Computed values

When an ordered monolayer of the sulfonic acid C4H10O3S (R-SO3H → RSO3* + ½ H2, R = butyl) on pristine Ni(111) (4.81 molecules per square nanometre, with 1 in the computational cell) is calculated with r2SCAN+rVV10 on rev-vdW-DF2 geometries (remark: not checked against measurements), the grafting energy per molecule from the vapour onto the ungrafted surface (favourable when negative) is -1.77 eV and the substrate work function before coating is 5.00 eV.
When an ordered monolayer of the alcohol C18H38O (R-OH → RO* + ½ H2, R = octadecyl) on pristine Ir(111) (5.24 molecules per square nanometre, with 1 in the computational cell) is calculated with rev-vdW-DF2 (remark: not checked against measurements; a thicker slab probably binds a little more strongly), the grafting energy per molecule from the vapour onto the ungrafted surface (favourable when negative) is -1.36 eV and the grafting energy per unit area from the vapour onto the ungrafted surface (negative = favourable) is -7.1 eV/nm².
When an ordered monolayer of the carboxylic acid C12H22O2 (R-COOH → RCOO* + ½ H2, R = undec-10-enyl) on bare Al(111) (4.84 molecules per nm², 1 per cell) is calculated with optB88-vdW on rev-vdW-DF2 geometries (remark: not checked against measurements; a thicker slab binds a little more weakly), the grafting energy per molecule from the vapour onto the ungrafted surface (favourable when negative) is -3.08 eV.
When an ordered monolayer of the amine C10H6F17N (R-NH2 → RNH2*, R = 1H,1H,2H,2H-perfluorodecyl) on bare tetragonal SrTiO3(001), SrO-ended (3.3 molecules per square nanometre, with 1 in the computational cell) is calculated with r2SCAN+rVV10 on rev-vdW-DF2 geometries (remark: not checked against measurements), the grafting energy per molecule from the vapour onto the ungrafted surface (favourable when negative) is -1.51 eV.
When an ordered monolayer of the carboxylic acid C7HF5O2 (R-COOH → RCOO* + H*, R = pentafluorophenyl, H* on a surface anion) on bare monoclinic ZrO2(-111) (2.25 molecules per nm², 1 per cell) is calculated with r2SCAN+rVV10 on rev-vdW-DF2 geometries (remark: not checked against measurements), the grafting energy per molecule from the vapour onto the ungrafted surface (favourable when negative) is -3.00 eV.
When an ordered monolayer of the thiol C11H25NS (R-SH → RS* + H*, R = 11-aminoundecyl, H* on a surface anion) on anatase-type TiO₂ with a clean exposed (101) plane (3.45 molecules per square nanometre, with 2 in the computational cell) is calculated with r2SCAN+rVV10 on rev-vdW-DF2 geometries (remark: not checked against measurements; protons moved, so the layer isn't quite the equation's product), the grafting energy per molecule from the vapour onto the ungrafted surface (favourable when negative) is -1.75 eV.
We ran r2SCAN+rVV10 on rev-vdW-DF2 geometries on an ordered monolayer of the alkyne C14H26 (R-C≡CH → RCC* + ½ H2, R = dodecyl) on pristine Au(111) (3.92 molecules per square nanometre, with 2 in the computational cell) (remark: not checked against measurements; without the herringbone reconstruction) and found that its grafting energy per molecule from the vapour onto the ungrafted surface (favourable when negative) is -0.85 eV and its substrate work function before coating is 5.30 eV.
We ran r2SCAN+rVV10 on rev-vdW-DF2 geometries on an ordered monolayer of the carboxylic acid C19H38O2 (R-COOH → RCOO* + ½ H2, R = octadecyl) on clean NiAl(110) surface (4.33 molecules per square nanometre, with 1 in the computational cell) (remark: not checked against measurements) and found that its grafting energy per molecule from the vapour onto the ungrafted surface (favourable when negative) is -3.01 eV and its substrate work function before coating is 4.86 eV.
When an ordered monolayer of the amine C12H27N (R-NH2 → RNH2*, R = dodecyl) on uncovered (110) surface of SnO₂ with the rutile structure (4.66 molecules per square nanometre, with 2 in the computational cell) is calculated with r2SCAN+rVV10 on rev-vdW-DF2 geometries (remark: not checked against measurements; sensitive to the slab's thickness; not every molecule is bonded to the surface), the grafting energy per molecule from the vapour onto the ungrafted surface (favourable when negative) is -2.35 eV.
We ran optB88-vdW on rev-vdW-DF2 geometries on an ordered monolayer of the amine C4H11N (R-NH2 → RNH2*, R = butyl) on clean RuAl(110) surface (3.19 molecules per square nanometre, with 2 in the computational cell) (remark: not checked against measurements; r2SCAN+rVV10's magnetism here may be an artefact) and found that its grafting energy per molecule from the vapour onto the ungrafted surface (favourable when negative) is -1.46 eV.
We ran optB88-vdW on rev-vdW-DF2 geometries on an ordered monolayer of the amine C6H7N (R-NH2 → RNH2*, R = phenyl) on clean AlN(10-10) surface (4.32 molecules per square nanometre, with 2 in the computational cell) (remark: not checked against measurements; protons moved, so the layer isn't quite the equation's product) and found that its grafting energy per molecule from the vapour onto the ungrafted surface (favourable when negative) is -3.05 eV.